Computed values

fluorite-type purple plague, Mg(Au), sublattice concentration 1/8 / MVS / density of states within about 0.4 eV of the Fermi level: 0.258 states/eV per atom
IrLa4O7 (space group C2/m) / r²SCAN / density of states within about 0.4 eV of the Fermi level: 0.187 states/eV per atom
A15 niobium-germanium (space group Pm-3n), Sc(Nb), 8.33% Sc substitution / PBEsol / density of states within about 0.4 eV of the Fermi level: 1.068 states/eV per atom
Au2Ag4PdMg (space group Fmmm) / PBEsol / density of states within about 0.4 eV of the Fermi level: 0.328 states/eV per atom / energy of mixing from MgPdAu6 and MgPdAg6 in the I4/mmm structure: 1.284 meV/atom
ordered Ti5Ge1.5Si1.5 (space group P-62m), Ga(Si), sublattice concentration 1/6 / LDA / density of states within about 0.4 eV of the Fermi level: 0.758 states/eV per atom
Ag8Sc2Ca3SrGe6 (space group Fmm2) / PBEsol / density of states within about 0.4 eV of the Fermi level: 0.442 states/eV per atom / energy of mixing from Ca2ScAg4Ge3 and Sr2ScAg4Ge3 in the P-4m2 structure: 1.985 meV/atom
Au3Ni (space group P4/mmm), C(i)^{0}, supercell of 32 atoms / PBEsol (remark: doubtful: the average over energy may be far from the value at the Fermi level itself, and can even change the other way) / density of states within about 0.4 eV of the Fermi level: 0.559 states/eV per atom
ordered Al0.5Ga0.5 (space group R-3m), H(i)^{0}, -1.5% equibiaxial strain in (0001) ∥ cubic {111}, supercell size: 32 atoms / MS-PBEl / density of states within about 0.4 eV of the Fermi level: 0.378 states/eV per atom